formula; system; theory; distance from V to N (the 3 nearest N) [Å]; stretching force constant between V and N (the 3 nearest N) [eV/Å²]; distance from V to N (the 4th nearest N) [Å]; stretching force constant between V and N (the 4th nearest N) [eV/Å²]
2H-AlN; Al-site vanadium, neutral defect with 2 unpaired electrons; r2SCAN; 1.97; 9.7; 2.02; 7.3